DFT results

PBE predicts that TaWMo$_2$Si$_8$ in I$\bar{4}$m2 has a mean atomic volume of 13.9 Å3/atom.

PBE predicts that Al$_2$NP in P3m1 ((11$\bar{2}$0)-plane biaxial strain: +1%) has an elastic strain energy of 1.829 meV atom⁻¹ and a mean in-plane stress σ$_∥$ (positive = tensile) of 2.031 GPa.

PBE predicts that Fe$_3$Si in Fm$\bar{3}$m has a magnetization M of 1.25 Bohr magnetons per atom. When Fe3Si (Fm-3m) is measured, the saturation moment per atom is 1.27 μB (D0_3, 6.5 K, bulk, prepared at 800 C).

EAM (force field) predicts that Ti$_2$MoCo in P4/mmm has a lowest zone-center optical phonon frequency (negative if imaginary) of 151.6 1/cm.

PBE0@PBE gives In8SeS7 in P3m1 (at 0.5 GPa) a calculated direct band gap of 2.091 eV.

GFN1-xTB (tight binding) predicts that ordered WS$_{0.25}$Se$_{1.75}$ in Pm has a hole effective mass m$_h$* harmonically averaged over directions of 0.792 m₀.

PBE+D3(BJ) gives ordered AlP$_{0.5}$As$_{0.5}$ in R3m a transverse acoustic velocity v$_T$ in polycrystalline form of 3.768 km s⁻¹ and a θ$_D$ from the mean sound velocity of 446.9 K.

LDA predicts that ordered In$_{0.75}$Ga$_{0.25}$S in I$\bar{4}$2m (remark: doubtful: it includes the strain energy of another functional's geometry) has a formation energy per atom of -0.55 eV/atom.